Calculated properties

MS-PBEl run on monoclinic W18O49, +1.5% equibiaxial strain in (001) finished: density of states N(E) averaged over approximately EF ± 0.4 eV = 0.189 states/eV per atom
DFT (PBEsol) run on TiRhCoGa (F-43m) finished: density of states N(E) averaged over approximately EF ± 0.4 eV = 0.646 states/eV per atom, spin polarization around the Fermi energy = 27.38 %, max. atomic spin moment ms = 0.726 μB
DFT (PBEsol) run on CuGeF6 (No. 147) (remark: doubtful: the average over energy may be far from the value at the Fermi level itself, and can even change the other way) finished: density of states N(E) averaged over approximately EF ± 0.4 eV = 0.273 states/eV per atom
DFT (PBEsol) run on Ga4Sb4P5As3 (No. 25) finished: density of states N(E) averaged over approximately EF ± 0.4 eV = 0.307 states/eV per atom
r2SCAN+D3(BJ) run on ordered MoSe1.5Te0.5 (No. 2), P-1-ordered, unlike-pair fraction 46% finished: density of states N(E) averaged over approximately EF ± 0.4 eV = 0.263 states/eV per atom, energy difference ΔE with respect to the Pm ordered configuration = 38.23 meV/atom
AM05 run on Sc9Al3SO2 (No. 164), with the lattice vectors of Y9Al3SO2 finished: density of states N(E) averaged over approximately EF ± 0.4 eV = 0.991 states/eV per atom
DFT (LDA) run on CoAg2Cu3Sn6 (No. 156) finished: density of states N(E) averaged over approximately EF ± 0.4 eV = 0.447 states/eV per atom
r2SCAN+rVV10 run on FePt3Ni2 (No. 1), chemically ordered, Cm finished: density of states N(E) averaged over approximately EF ± 0.4 eV = 0.696 states/eV per atom, spin polarization around the Fermi energy = -52.38 %, max. atomic spin moment ms = 3.344 μB
DFT (LDA) run on Ni9AuSn2 (No. 123) finished: density of states N(E) averaged over approximately EF ± 0.4 eV = 1.365 states/eV per atom, max. atomic spin moment ms = 0.000 μB
rVV10 run on C14H4Te12 (No. 2), with the lattice vectors of C14H4Se12 finished: density of states N(E) averaged over approximately EF ± 0.4 eV = 0.148 states/eV per atom
vdW-DF-cx run on La6CuAuAl6Si4 (No. 189) finished: density of states N(E) averaged over approximately EF ± 0.4 eV = 0.469 states/eV per atom
SOGGA run on LaInCuTeSe2 (Pm) finished: density of states N(E) averaged over approximately EF ± 0.4 eV = 0.434 states/eV per atom
HSEsol run on Mo (No. 139) finished: density of states N(E) averaged over approximately EF ± 0.4 eV = 0.615 states/eV per atom
BEEF-vdW run on Hf5PbSe8 (No. 12), +2% equibiaxial strain in (100) finished: density of states N(E) averaged over approximately EF ± 0.4 eV = 0.509 states/eV per atom
optPBE-vdW run on Au2Al3Zn (No. 224) (remark: doubtful) finished: density of states N(E) averaged over approximately EF ± 0.4 eV = 0.353 states/eV per atom
DFT (r2SCAN) run on Ti3VCr2N2 (No. 164) (remark: doubtful) finished: density of states N(E) averaged over approximately EF ± 0.4 eV = 0.680 states/eV per atom, spin polarization around the Fermi energy = 13.59 %, max. atomic spin moment ms = 3.185 μB
DFT (PBEsol) run on BaSrCo4P8 (P4/mmm), +2% biaxial strain in the (001) plane finished: density of states N(E) averaged over approximately EF ± 0.4 eV = 0.558 states/eV per atom, mean in-plane stress σ∥ (positive = tensile) = 4.215 GPa
r2SCAN+D3(BJ)-ATM run on Ta3MoO8 (No. 139) finished: density of states N(E) averaged over approximately EF ± 0.4 eV = 0.469 states/eV per atom, spin polarization around the Fermi energy = 90.31 %, max. atomic spin moment ms = 1.648 μB
r2SCAN+D4 run on MgCu5S5Se (No. 156), +1.5% equibiaxial strain in (0001) finished: density of states N(E) averaged over approximately EF ± 0.4 eV = 0.683 states/eV per atom
mBEEF run on PdNi (No. 63), ferromagnetic finished: density of states N(E) averaged over approximately EF ± 0.4 eV = 1.179 states/eV per atom, spin polarization around the Fermi energy = -73.10 %, max. atomic spin moment ms = 0.961 μB
DFT (LDA) run on Au9InSn2 (No. 187), -3% equibiaxial strain in (0001) finished: density of states N(E) averaged over approximately EF ± 0.4 eV = 0.326 states/eV per atom
optPBE-vdW run on MgCu2O3 (Pmmn), +1% uniaxial strain along [100] (remark: doubtful: the average over energy may be far from the value at the Fermi level itself, and can even change the other way) finished: density of states N(E) averaged over approximately EF ± 0.4 eV = 0.389 states/eV per atom
DFT (LDA) run on MnFePtCo (Imm2) finished: density of states N(E) averaged over approximately EF ± 0.4 eV = 1.466 states/eV per atom, max. atomic spin moment ms = 2.090 μB
DFT (r2SCAN) run on Nb3TiSi2Sn2 (P-6m2) finished: density of states N(E) averaged over approximately EF ± 0.4 eV = 0.504 states/eV per atom, energy difference ΔE with respect to the P3m1 ordered configuration = -0.034 meV/atom